Q: What does HISS give for the Si_2Ge≡Ge• dangling bond with added F, near the SiO₂/relaxed Si₀.₅Ge₀.₅(001) interface (Si₀.₅Ge₀.₅ side of interface 1, d = 1.4 Å) (remark: one site in one model; shallow levels aren't counted; a lower structure may be missing)?
A: The stable charge state across the Si₀.₅Ge₀.₅ band gap is 0.00 e.